{"compound": "Hf₄Ni₁₅Al", "space_group": "P4/mmm", "method": "r2SCAN meta-GGA", "nearest neighbours (Ni–Al) [Å]": 2.48, "nearest neighbours (Ni–Ni) [Å]": 2.48, "nearest neighbours (Hf–Ni) [Å]": 2.59}
{"compound": "Mn(O₂)F₄", "space_group": "P-1", "method": "r2SCAN+rVV10", "nearest neighbours (O–O) [Å]": 1.18, "nearest neighbours (Mn–F) [Å]": 1.75}
{"compound": "Ni₅Cu₆Zn", "space_group": "Cmmm", "method": "r2SCAN meta-GGA", "nearest neighbours (Ni–Cu) [Å]": 2.41, "nearest neighbours (Cu–Zn) [Å]": 2.45}
{"compound": "Ba₃Pt₂Zn₃", "space_group": "Cmcm", "method": "r2SCAN meta-GGA", "nearest neighbours (Pt–Zn) [Å]": 2.59, "nearest neighbours (Ba–Zn) [Å]": 3.27, "nearest neighbours (Ba–Pt) [Å]": 3.32}
{"compound": "CsLiCd₃O₄", "space_group": "Cm", "method": "r2SCAN meta-GGA", "nearest neighbours (Li–O) [Å]": 1.95, "nearest neighbours (Cd–O) [Å]": 2.16, "nearest neighbours (Cs–O) [Å]": 3.07}
{"compound": "V₂Mn₂Ga", "space_group": "I4mm", "method": "r2SCAN meta-GGA", "nearest neighbours (V–Mn) [Å]": 2.58, "nearest neighbours (Mn–Ga) [Å]": 2.65}
{"compound": "BaPtH₄", "space_group": "Immm", "method": "r2SCAN meta-GGA", "nearest neighbours (Pt–H) [Å]": 1.64, "nearest neighbours (Ba–H) [Å]": 2.83}
{"compound": "Zr₄GaSi", "space_group": "I422", "method": "r2SCAN meta-GGA", "nearest neighbours (Ga–Si) [Å]": 2.69, "nearest neighbours (Zr–Ga) [Å]": 2.85}